First-principles data

| Formula | Space group | Case | Theory | Result |
|---|---|---|---|---|
| LaIrH6 | R-3m | -2.4% biaxial strain in the (11-20) plane | r2SCAN meta-GGA | volume 9.1 Å³ per atom |
| intermetallic Nb3Pd | Cmmm | - | BEEF-vdW | mean Fermi velocity 4.341 10⁵ m/s; Drude plasma energy (mean over directions) 5.710 eV; resistivity times mean free path, ρλ (mean over directions) 8.323 10⁻¹⁶ Ω m²; energy relative to the Pm-3n structure -33.54 meV/atom |